Simulation summary

| Crystal | Symmetry | Case | Functional | Remark | Result |
|---|---|---|---|---|---|
| Hf<sub>2</sub>Zr<sub>5</sub>C<sub>3</sub>N<sub>4</sub> | Cm | neutral zirconium vacancy defect (Vac<sub>Zr</sub>) (site 1 of 5), 42-atom host supercell | r2SCAN meta-GGA | - | density of states within about 0.4 eV of the Fermi energy 0.214 states/eV per atom |
| YNiSiN | P4/nmm | (100) surface, 3.6 Å film | PBEsol+DMFT | - | largest long-lived d-shell local moment in the paramagnetic state 0.053 μ_B; maximum instantaneous local moment of a d shell 0.970 μ_B; m*/m<sub>band</sub> 1.124 |
| Ca2AgGaSe4 | I-42m | - | HSE06 hybrid DFT | - | ρ<sub>calc</sub> 3.930 g cm⁻³; average nearest-neighbour interatomic distance 2.568 angstrom; a-axis lattice constant 6.317 angstrom; cell length c 12.15 angstrom; mean bond length at the Ca site for 4-fold coordination 2.822 angstrom |
| As2Se5 | Fdd2 | P substituting for Se (next to 1 As and 1 Se), 1 in 20 | r2SCAN meta-GGA | doubtful | net spin magnetisation per cell 1 μ_B; maximum local spin moment 0.384 μ_B |
| La6As2P3S | C2/m | - | r2SCAN meta-GGA | - | density of states within about 0.4 eV of the Fermi energy 0.220 states/eV per atom |
| Mg5BeS3Te3 | Cm | - | r2SCAN meta-GGA | - | volume 25.8 Å3/atom |
| BaMg<sub>2</sub>Bi<sub>2</sub> | I4/mmm | (101) surface, film thickness 17.6 Å | revTPSS | - | calculated lowest direct bandgap 0.673 eV |
| SrCrNiP<sub>2</sub> | I-4m2 | - | v2-sregTM | - | density of states within about 0.4 eV of the Fermi energy 0.649 states/eV per atom |
| In<sub>2</sub>Ga<sub>2</sub>BAs<sub>5</sub> | Cm | - | HSE06 hybrid DFT | - | volume 22.8 Å3/atom |
| Ta<sub>4</sub>FeCo | I422 | - | vdW-DF2 | - | density of states within about 0.2 eV of the Fermi energy 0.990 states/eV per atom |
| YFe<sub>2</sub>GeP | I4mm | - | vdW-DF-cx | - | density of states within about 0.4 eV of the Fermi energy 0.660 states/eV per atom |
| InSbSe<sub>2</sub> | R-3m | (10-10) surface, film thickness 4.8 Å | r2SCAN meta-GGA | - | WF 4.62 eV |